[scalar-relativistic PBE0] isolated neutral C–Lu atom pair, most stable electronic state found within the spin-unrestricted approach (remark: unlike r2SCAN's): difference between the numbers of majority- and minority-spin electrons at 0.25 Å = 3
[optB88-vdW//r2SCAN+rVV10] a-Si₃N₄ slab terminated by NH₂ (4.3 nm⁻²) and NH (4.3 nm⁻²), reaction RuCpEt(CO)2 → Ru(C5H5)Et(CO)* + CO (RuCpEt(CO)2 = dicarbonyl(cyclopentadienyl)(ethyl)ruthenium) at a full inhibitor layer of acetic acid (bound by AcOH + NH2* → C2H3O2* + NH3; 4.3 per nm²), 1.16 nm² periodic slab model (remark: not checked against measurements; its edge-sharing tetrahedra may be unusually reactive; one patch of a glass that a learned potential made; the slab has a lower form): adsorbed-product state energy with respect to the isolated reactants = 2.03 eV, reaction energy to the fully separated products, referenced to the separated reactants = 2.08 eV